PBEsol predicts that a neutral Br vacancy in CsLuAsBr (space group P-6m2) (32-atom cell) (remark: doubtful: the moment doesn't fit the electron count, so bands are partly filled on this k-mesh) has a M_tot per cell of 0.778 μB and a maximum spin magnetic moment on a single atom of 0.020 μB. rev-vdW-DF2 gives I substituting for Te (site 2 of 3) in WMoSeTe3 (space group P3m1) (1 in 12) a unit-cell parameter a of 3.488 Å, a c-axis lattice parameter of 13.76 Å, a mean dopant-site bond length (CN = 3) of 2.767 Å and a relative change in volume per atom of 0.330 %. HSEsol predicts that Cd5ZnSSe5 (space group Cm) has a calculated largest spacing between adjacent energy levels near the Fermi level of 1.419 eV and a calculated highest occupied to lowest unoccupied eigenvalue gap of 1.419 eV. PBEsol predicts that the (001) facet of GaNbO4 (gallium orthoniobate) (space group C2/m) (6.3 Å slab) has an electron affinity of 3.15 eV. PBEsol gives a neutral O-site vacancy (next to 4 Mg and 2 Mn) in LiMg6MnO8 (lithium magnesium manganese oxide) (space group P4/mmm) (supercell size: 32 atoms) an average nearest-neighbor outward relaxation at the defect site of 0.022 Å and a largest atomic shift in the host crystal of 0.061 Å. LAK gives substitutional Br on the Se site in a sheet of Sb2SeTe2 (biaxial strain ε∥ = +0.75%, Br doping level 25%) (remark: doubtful) a WF of 4.55 eV. PBEsol+U gives Sr2HfNbO6 (strontium hafnium niobium oxide) (space group P4/mmm) a density of states N(E) averaged over approximately EF ± 0.4 eV of 0.199 states/eV per atom. PBEsol predicts that FeW3 (space group Fm-3m) has an elastic stiffness c12 of 226.6 GPa, an elastic stiffness c44 of 139.9 GPa, a maximum spin magnetic moment on a single atom of 1.846 μB, a Poisson's ratio (Voigt–Reuss–Hill average) of 0.319, a polycrystalline longitudinal sound velocity of 5.085 km s⁻¹ and a polycrystalline shear wave velocity of 2.620 km s⁻¹. PBEsol gives the (0001) surface of WSn2 (space group P6222) (12.5 Å film) a WF of 4.31 eV. PBE gives substitutional In on the Ge site (site 3 of 3) in Ge3Si3N8 (space group Pm) (1-in-6 replacement) a substitution energy E_sub of 3.07 eV. PBEsol predicts that a slab cut parallel to the (001) plane of NaCl (common salt) (t ≈ 14 Å, outermost Na atoms replaced with Ag) has a mean distance to the closest neighbouring atom of 2.722 Å, a thickness between the outermost atoms of 11.26 Å and a separation between a replacement atom and the closest atom in the rest of the thin film of 2.642 Å. PBE+D3 gives MgCd3Zn2Te6 (magnesium cadmium zinc telluride) (space group P3m1) a calculated largest spacing between adjacent energy levels near the Fermi level of 1.076 eV and a calculated highest occupied to lowest unoccupied eigenvalue gap of 1.076 eV.